DFT results

HfZr2Cu (space group P4/mmm), +0.8% biaxial strain in the (001) plane | rMS-RPBEl | electronic DOS in a window of about ±0.2 eV centered on the Fermi energy: 0.868 states/eV per atom | mean magnitude of the group velocity on the Fermi surface: 2.845 10⁵ m/s | elastic strain energy: 1.072 meV/atom | ⟨σ∥⟩ (tension positive): 1.236 GPa
TaVIr2 (space group I-4m2), in the TaCoIr2 lattice | WC | electronic DOS in a window of about ±0.2 eV centered on the Fermi energy: 0.878 states/eV per atom | mean magnitude of the group velocity on the Fermi surface: 3.502 10⁵ m/s